Task: estimate the DFT (r2SCAN) result for substitutional Ba in Si (charge +1, 1 unpaired electron, Ba relaxed off the site).
Answer: barium–silicon separation (2 closest Si atoms neighbouring Ba or its initial position) 3.00 Å, interatomic distance from Ba to its 3rd nearest Si among the neighbours of Ba and of its original site 3.12 Å and 4th shortest Ba···Si contact distance among Si atoms adjacent to Ba or to its initial position 3.14 Å